Relaxed structures from a DFT study of Zn on Al's site at the P core of the 30° Shockley partial in AlP (F-43m)

They can include metastable forms and reference structures, such as a clean host or a free molecule. Learned potentials proposed many of the starting structures, and made any amorphous part.

The defect in the dipole's cell (Al287P288Zn, charge +1), relaxed in r2SCAN:
576
Lattice="20.7067 -18.9869 0.9243 19.6401 18.9869 -0.847 0 0 15.4947" pbc="T T T"
P 12.066 9.078 -0.361
Al 14.317 9.86 -0.252
Al 27.743 9.873 -0.307
P 16.599 5.918 -0.198
P 23.32 5.912 -0.163
Al 18.836 6.699 -0.164
Al 25.542 6.71 -0.211
P 18.815 9.071 -0.184
P 25.519 9.073 -0.225
Al 21.051 9.857 -0.177
P 14.343 12.244 -0.237
Al 16.596 13.023 -0.161
Al 23.288 13.019 -0.176
P 21.157 2.751 -0.079
Al 16.654 3.546 -0.128
Al 23.376 3.546 -0.095
P 21.056 12.228 -0.149
P 16.657 15.4 -0.084
P 23.311 15.388 -0.108
Al 18.912 16.203 -0.058
Al 14.666 0.384 0.037
Al 21.278 0.383 0.043
P 12.524 -0.442 0.143
P 19.055 -0.402 0.054
P 16.959 -3.555 0.198
Al 19.185 -2.769 0.166
Al 25.932 -2.777 0.243
Al 12.558 -2.785 0.271
P 28.291 -6.716 0.379
Al 10.363 -6.065 0.448
P 30.559 -3.493 0.39
Al 30.537 -5.898 0.47
P 10.403 -3.749 0.455
P 8.105 -6.764 0.568
Al 5.89 -2.791 0.681
Al 32.83 -2.733 0.777
P 5.921 -0.411 0.805
Al 3.773 0.426 0.907
P 39.789 -0.406 1
P 32.973 -0.359 1.111
Al 37.573 0.398 1.054
P 4.088 2.781 1.151
Al 6.374 3.538 1.222
P 6.422 5.916 1.324
Al 33.313 3.632 1.408
P 33.354 5.985 1.449
Al 8.686 6.675 1.5
P 9.275 -0.582 1.622
P 11.018 2.709 1.593
P 31.085 2.924 1.578
P 13.217 5.913 1.647
Al 28.876 6.775 1.612
P 28.871 9.125 1.618
Al 10.941 9.883 1.556
Al 13.23 3.528 1.715
P 26.671 5.931 1.718
Al 15.457 6.699 1.725
P 15.449 9.077 1.695
Al 17.692 9.86 1.75
Al 24.4 9.859 1.72
P 24.397 12.224 1.745
P 17.794 2.756 1.831
P 24.507 2.755 1.846
Al 20.024 3.542 1.847
Al 26.715 3.565 1.793
P 19.965 5.912 1.781
Al 22.195 6.7 1.774
P 22.17 9.069 1.757
P 17.71 12.235 1.776
Al 19.952 13.025 1.796
P 29.001 -0.426 1.908
P 20.003 15.399 1.871
Al 22.244 16.204 1.854
P 15.716 -0.397 2.035
P 22.418 -0.412 1.99
Zn 11.378 0.385 2.021
Al 17.932 0.39 1.992
Al 24.628 0.388 1.979
P 18.088 -16.218 2.108
Al 20.329 -15.417 2.076
P 20.324 -3.562 2.11
Al 15.841 -2.761 2.138
Al 22.554 -2.779 2.12
P 20.392 -13.046 2.159
Al 22.637 -12.26 2.17
Al 15.945 -12.227 2.218
P 15.944 -9.866 2.245
P 22.655 -9.886 2.201
Al 18.177 -9.081 2.202
Al 24.901 -9.106 2.246
P 18.151 -6.715 2.189
P 24.89 -6.73 2.222
Al 20.384 -5.931 2.175
P 13.628 -3.564 2.235
P 27.09 -3.568 2.208
Al 31.055 0.65 2.168
Al 13.675 -5.926 2.269
Al 27.132 -5.944 2.292
Al 9.224 -2.863 2.293
Al 29.325 -2.753 2.252
P 29.408 -9.916 2.384
Al 11.47 -9.095 2.377
P 11.456 -6.742 2.409
P 31.668 -6.706 2.432
Al 6.984 -5.977 2.516
Al 33.928 -5.947 2.616
P 7.001 -3.62 2.566
Al 7.272 0.374 2.6
P 33.983 -3.565 2.69
Al 36.256 -2.786 2.784
P 2.744 -0.408 2.855
Al 0.538 0.402 2.9
P 36.456 -0.414 2.969
Al 34.247 0.377 3.044
P 7.545 2.705 3.141
P 34.393 2.761 3.297
Al 32.242 6.761 3.406
Al 9.841 3.448 3.451
P 9.815 5.854 3.467
P 29.997 6.034 3.535
P 12.066 9.073 3.513
Al 30.027 3.692 3.555
Al 12.06 6.678 3.559
P 25.526 9.083 3.648
Al 14.316 9.857 3.621
Al 27.75 9.892 3.569
P 14.34 12.24 3.637
P 14.397 2.746 3.69
P 27.858 2.761 3.712
Al 16.637 3.534 3.746
P 16.592 5.91 3.676
P 23.326 5.917 3.711
Al 18.831 6.697 3.71
Al 25.548 6.718 3.658
P 18.816 9.071 3.689
Al 21.053 9.862 3.696
P 21.067 12.236 3.724
Al 16.591 13.02 3.714
Al 23.303 13.031 3.696
P 21.164 2.754 3.794
Al 23.382 3.549 3.775
P 16.648 15.397 3.794
P 23.358 15.407 3.765
Al 18.899 16.199 3.819
P 19.09 -0.404 3.924
P 25.751 -0.411 3.937
Al 14.507 0.38 3.942
Al 21.302 0.387 3.917
Al 27.963 0.38 3.879
P 21.433 -16.213 4.005
Al 23.686 -15.419 4.019
Al 19.199 -2.771 4.04
Al 16.982 -15.415 4.059
P 17.043 -13.043 4.137
P 23.753 -13.045 4.109
Al 19.28 -12.249 4.103
P 19.291 -9.878 4.136
Al 21.531 -9.092 4.134
P 21.512 -6.721 4.119
Al 17.033 -5.926 4.128
Al 23.753 -5.941 4.145
P 16.979 -3.562 4.068
P 23.698 -3.569 4.075
Al 25.932 -2.776 4.113
P 12.281 -0.417 4.065
Al 26.008 -12.266 4.174
P 26.035 -9.885 4.195
Al 14.831 -9.081 4.194
P 14.807 -6.722 4.188
P 28.298 -6.707 4.249
P 30.573 -3.467 4.241
Al 12.496 -2.75 4.166
P 12.605 -9.878 4.28
Al 28.287 -9.1 4.297
Al 10.307 -5.902 4.327
Al 30.542 -5.878 4.335
P 10.258 -3.507 4.334
P 8.097 -6.736 4.443
Al 5.964 -2.792 4.543
Al 32.868 -2.765 4.63
P 6.227 -0.416 4.628
Al 3.967 0.39 4.756
Al 31.134 0.65 4.775
P 39.755 -0.411 4.887
Al 37.554 0.4 4.935
P 33.2 -0.431 5.012
P 4.12 2.761 5.017
Al 6.392 3.53 5.069
P 6.429 5.911 5.186
Al 33.349 3.64 5.257
P 33.367 5.992 5.321
Al 8.687 6.678 5.365
Al 10.941 9.885 5.425
P 10.984 2.675 5.5
P 31.142 2.905 5.464
P 13.201 5.893 5.524
Al 28.877 6.776 5.483
P 28.871 9.125 5.493
Al 13.239 3.508 5.597
Al 26.72 3.563 5.629
P 26.672 5.931 5.588
Al 15.449 6.688 5.597
Al 22.196 6.701 5.644
P 15.443 9.068 5.569
P 22.17 9.069 5.63
Al 17.689 9.855 5.622
Al 24.4 9.857 5.592
P 17.709 12.232 5.649
P 24.394 12.222 5.623
P 17.799 2.758 5.698
P 24.511 2.756 5.717
Al 20.027 3.544 5.716
P 19.966 5.913 5.653
Al 19.952 13.025 5.667
P 20.006 15.4 5.74
Al 22.247 16.209 5.714
P 15.746 -0.405 5.845
P 29.212 -0.351 5.822
Al 17.954 0.391 5.836
Al 20.326 -15.413 5.949
P 22.423 -0.409 5.876
Al 24.635 0.389 5.855
P 18.085 -16.215 5.978
P 20.392 -13.042 6.032
Al 22.635 -12.249 6.044
P 20.328 -3.56 5.991
Al 15.85 -2.77 5.995
Al 22.559 -2.777 5.995
Al 15.955 -12.222 6.088
P 15.948 -9.861 6.124
P 22.658 -9.876 6.074
Al 18.181 -9.078 6.078
Al 24.905 -9.096 6.12
P 18.154 -6.712 6.068
P 24.902 -6.717 6.094
Al 13.683 -5.945 6.128
Al 20.387 -5.929 6.051
P 13.64 -3.587 6.07
P 27.122 -3.543 6.073
Al 29.362 -2.712 6.109
Al 11.265 0.358 6.057
Al 11.47 -9.101 6.214
P 11.458 -6.748 6.21
Al 27.147 -5.926 6.161
P 29.408 -9.914 6.256
P 31.666 -6.703 6.301
Al 6.981 -5.986 6.403
Al 9.206 -2.89 6.398
Al 33.929 -5.959 6.495
P 6.98 -3.629 6.479
P 33.985 -3.58 6.573
Al 36.256 -2.789 6.666
P 2.769 -0.4 6.662
Al 0.554 0.402 6.739
Al 7.127 0.409 6.703
P 36.47 -0.417 6.879
Al 34.289 0.429 6.92
P 7.506 2.747 7.036
P 9.218 -0.584 7.083
P 34.419 2.79 7.168
P 9.81 5.863 7.339
Al 32.243 6.778 7.268
Al 9.809 3.468 7.36
Al 30.006 3.665 7.379
P 30.009 6.01 7.402
Al 12.059 6.682 7.435
P 12.065 9.076 7.385
Al 27.743 9.873 7.445
P 16.597 5.919 7.549
Al 25.543 6.71 7.527
P 25.519 9.073 7.521
Al 14.317 9.854 7.497
P 14.344 12.237 7.516
P 14.428 2.752 7.566
P 27.838 2.788 7.581
Al 16.66 3.549 7.616
Al 23.379 3.548 7.642
P 23.32 5.914 7.584
Al 18.835 6.701 7.582
P 18.814 9.072 7.563
Al 21.05 9.858 7.569
P 21.055 12.229 7.599
Al 16.596 13.019 7.589
Al 23.288 13.019 7.57
P 23.31 15.388 7.641
Al 28 0.431 7.7
P 21.159 2.753 7.666
P 16.658 15.398 7.671
Al 18.914 16.202 7.694
P 19.063 -0.401 7.804
P 25.802 -0.404 7.799
Al 14.695 0.395 7.79
Al 21.285 0.385 7.792
P 21.438 -16.213 7.872
Al 17.01 -15.404 7.936
Al 23.694 -15.42 7.88
P 16.966 -3.556 7.945
P 23.715 -3.561 7.947
Al 19.191 -2.768 7.914
P 12.534 -0.447 7.893
P 17.052 -13.036 8.011
P 23.755 -13.047 7.974
Al 26.011 -12.275 8.042
Al 19.288 -12.244 7.978
P 19.298 -9.874 8.009
Al 21.537 -9.088 8.009
P 21.521 -6.716 7.992
Al 17.026 -5.924 8.003
Al 23.761 -5.935 8.017
Al 12.562 -2.818 8.024
Al 25.952 -2.774 7.977
P 26.035 -9.891 8.066
Al 14.824 -9.077 8.068
P 14.795 -6.715 8.068
P 28.294 -6.71 8.122
P 30.559 -3.483 8.115
P 12.587 -9.852 8.153
Al 28.285 -9.105 8.17
Al 10.363 -6.073 8.194
Al 30.539 -5.895 8.209
P 10.399 -3.752 8.2
P 8.104 -6.763 8.319
Al 5.889 -2.794 8.425
Al 32.839 -2.797 8.494
P 5.935 -0.413 8.555
Al 3.779 0.424 8.659
P 33.096 -0.412 8.809
P 39.802 -0.408 8.764
Al 37.592 0.4 8.818
P 4.088 2.78 8.9
Al 6.371 3.543 8.967
Al 33.372 3.649 9.121
P 6.42 5.918 9.071
Al 31.103 0.644 9.197
P 33.361 5.994 9.186
Al 8.684 6.673 9.247
P 31.129 2.928 9.328
Al 10.941 9.88 9.301
P 9.255 -0.595 9.359
P 11.027 2.71 9.356
P 13.213 5.912 9.396
Al 28.882 6.763 9.352
P 15.447 9.074 9.447
P 28.874 9.115 9.368
Al 13.268 3.536 9.47
Al 26.704 3.576 9.509
P 19.963 5.914 9.527
P 26.671 5.937 9.462
Al 15.459 6.697 9.474
Al 22.193 6.703 9.518
P 22.17 9.071 9.503
Al 17.692 9.857 9.498
Al 24.4 9.86 9.465
P 17.709 12.233 9.527
P 24.398 12.226 9.492
Al 19.952 13.023 9.545
P 17.795 2.757 9.577
P 24.505 2.756 9.587
Al 20.025 3.545 9.59
P 20.004 15.397 9.623
Al 22.244 16.203 9.604
P 22.439 -0.408 9.734
P 29.123 -0.392 9.726
Al 11.363 0.38 9.741
Al 17.942 0.392 9.737
Al 24.653 0.392 9.714
Al 20.338 -15.414 9.825
P 15.725 -0.401 9.783
P 18.097 -16.214 9.859
P 20.395 -13.043 9.907
Al 22.64 -12.255 9.917
P 22.659 -9.88 9.948
Al 18.182 -9.08 9.948
P 18.156 -6.714 9.936
Al 20.39 -5.929 9.921
P 20.334 -3.56 9.857
Al 15.852 -2.768 9.885
Al 22.565 -2.776 9.864
Al 15.957 -12.224 9.959
P 15.948 -9.865 9.991
Al 24.905 -9.099 9.993
P 24.899 -6.719 9.968
Al 13.679 -5.939 10.018
Al 27.144 -5.934 10.037
P 13.636 -3.573 9.985
P 27.114 -3.549 9.953
Al 29.364 -2.772 10.004
P 29.407 -9.918 10.131
Al 11.471 -9.1 10.121
Al 9.231 -2.897 10.053
P 11.457 -6.745 10.156
P 31.665 -6.707 10.177
Al 6.985 -5.976 10.264
P 7.001 -3.615 10.314
Al 33.926 -5.955 10.367
P 33.973 -3.565 10.445
Al 7.246 0.391 10.368
Al 36.249 -2.792 10.534
P 2.747 -0.408 10.607
P 36.418 -0.411 10.725
Al 0.541 0.402 10.658
Al 34.237 0.446 10.782
P 7.545 2.714 10.89
P 34.402 2.8 11.046
Al 32.25 6.754 11.15
Al 9.834 3.45 11.238
P 9.818 5.85 11.211
Al 29.978 3.661 11.289
P 30.009 6 11.277
Al 12.063 6.679 11.314
P 12.065 9.073 11.26
Al 27.75 9.891 11.313
P 14.404 2.749 11.447
P 16.592 5.91 11.425
Al 25.543 6.722 11.402
P 18.816 9.07 11.438
P 25.525 9.085 11.393
Al 14.314 9.859 11.373
Al 21.054 9.861 11.444
P 14.336 12.245 11.391
Al 23.304 13.03 11.445
P 21.16 2.754 11.537
P 27.816 2.788 11.459
Al 16.649 3.536 11.497
Al 23.375 3.553 11.515
P 23.322 5.919 11.455
Al 18.832 6.697 11.458
P 21.068 12.235 11.472
Al 16.59 13.021 11.463
P 16.642 15.399 11.544
P 23.359 15.406 11.513
Al 27.957 0.439 11.635
Al 18.896 16.198 11.568
P 19.093 -0.406 11.666
P 25.774 -0.411 11.679
Al 14.534 0.386 11.688
Al 21.302 0.388 11.653
P 21.434 -16.212 11.757
Al 17.006 -15.403 11.81
Al 23.687 -15.418 11.77
P 16.982 -3.566 11.816
P 23.707 -3.564 11.822
Al 19.203 -2.773 11.785
P 12.275 -0.407 11.804
P 17.045 -13.035 11.886
P 23.752 -13.045 11.857
Al 26.005 -12.266 11.923
Al 19.285 -12.245 11.851
P 19.293 -9.874 11.884
P 26.032 -9.885 11.942
Al 14.832 -9.088 11.941
Al 21.533 -9.09 11.882
P 14.809 -6.729 11.936
P 21.516 -6.718 11.866
Al 17.034 -5.931 11.875
Al 23.757 -5.939 11.893
Al 12.495 -2.769 11.907
Al 25.944 -2.781 11.861
P 12.603 -9.886 12.026
Al 28.283 -9.104 12.044
P 28.291 -6.71 11.998
P 30.556 -3.491 12.006
Al 10.309 -5.909 12.078
Al 30.538 -5.903 12.089
P 10.259 -3.509 12.092
P 8.097 -6.736 12.19
Al 5.964 -2.79 12.297
Al 32.835 -2.789 12.381
P 6.224 -0.415 12.386
Al 3.964 0.392 12.508
P 39.731 -0.41 12.635
P 33.069 -0.399 12.692
Al 37.526 0.404 12.692
P 4.12 2.762 12.766
Al 6.391 3.532 12.831
P 6.429 5.912 12.932
Al 33.363 3.647 13.023
P 33.357 5.992 13.076
Al 8.687 6.679 13.114
Al 31.095 0.645 13.229
P 31.117 2.934 13.222
Al 28.874 6.769 13.226
P 28.871 9.119 13.232
Al 10.942 9.883 13.176
P 10.982 2.678 13.26
P 13.201 5.893 13.275
P 26.665 5.94 13.334
Al 15.45 6.688 13.348
P 15.444 9.068 13.317
Al 24.399 9.856 13.341
P 17.801 2.757 13.449
Al 13.239 3.508 13.361
Al 26.688 3.581 13.399
P 19.966 5.912 13.4
Al 22.196 6.7 13.393
P 22.17 9.068 13.377
Al 17.689 9.854 13.37
P 17.71 12.231 13.395
P 24.394 12.22 13.371
Al 19.952 13.023 13.414
P 24.491 2.756 13.459
Al 20.028 3.543 13.465
P 20.006 15.398 13.484
Al 22.247 16.208 13.462
P 15.747 -0.407 13.589
P 22.408 -0.413 13.61
P 29.095 -0.403 13.606
Al 17.954 0.39 13.577
Al 24.614 0.391 13.591
P 18.079 -16.214 13.735
Al 20.324 -15.413 13.701
P 20.326 -3.563 13.737
Al 15.847 -2.771 13.739
Al 22.555 -2.78 13.742
P 20.388 -13.043 13.781
Al 22.633 -12.251 13.793
Al 15.953 -12.224 13.841
P 22.655 -9.878 13.822
Al 18.178 -9.08 13.827
P 18.151 -6.714 13.817
P 24.896 -6.722 13.844
Al 20.385 -5.932 13.799
P 13.637 -3.586 13.813
P 27.106 -3.554 13.832
Al 11.247 0.363 13.847
P 15.944 -9.864 13.874
Al 24.902 -9.1 13.87
Al 13.682 -5.945 13.871
Al 27.14 -5.939 13.916
Al 29.354 -2.778 13.899
P 29.408 -9.914 14
Al 11.47 -9.105 13.963
P 11.459 -6.752 13.96
P 31.665 -6.707 14.054
Al 6.98 -5.986 14.152
Al 33.922 -5.942 14.246
P 6.979 -3.631 14.228
Al 9.2 -2.881 14.161
P 33.963 -3.552 14.332
Al 36.241 -2.787 14.413
P 2.76 -0.4 14.405
Al 0.547 0.402 14.48
Al 7.13 0.411 14.462
P 36.392 -0.408 14.613
Al 34.194 0.43 14.726
P 9.206 -0.588 14.846
P 7.513 2.751 14.785
P 34.392 2.79 14.937
Al 32.235 6.776 15.034
Al 9.823 3.477 15.141
P 9.808 5.874 15.081
P 29.996 6.019 15.148
Al 29.968 3.677 15.187
Al 12.059 6.685 15.189
P 14.426 2.749 15.318
P 27.806 2.785 15.325
P 25.731 -0.412 15.535
Al 27.913 0.428 15.499
P 21.437 -16.214 15.62
Al 23.692 -15.42 15.63
Al 16.991 -15.408 15.691
P 23.754 -13.047 15.721
Al 19.281 -12.248 15.728
P 21.514 -6.722 15.741
P 23.699 -3.569 15.695
P 17.043 -13.04 15.763
Al 26.012 -12.278 15.792
P 19.293 -9.878 15.758
P 26.034 -9.894 15.814
Al 14.82 -9.075 15.818
Al 21.532 -9.093 15.758
P 14.791 -6.712 15.815
Al 17.021 -5.922 15.751
Al 23.753 -5.941 15.767
P 12.584 -9.853 15.903
Al 28.284 -9.109 15.919
